Simulation summary

Within r2SCAN+rVV10, MoCl5 adsorbed on germanium (100)-(2×1) with one OH and one H on every dimer, the OH groups lined up on the same side of the row (coverage 0.78 per nm², intact) (remark: a bond of the surface opens) is found to have a d_min(Mo_ads-O_surf) of 1.81 angstrom, a shortest O-H···Cl hydrogen bond length, from surface H to acceptor Cl of 2.13 angstrom and a largest-magnitude change in Mo-Cl bond length on adsorption (signed) of 0.321 angstrom.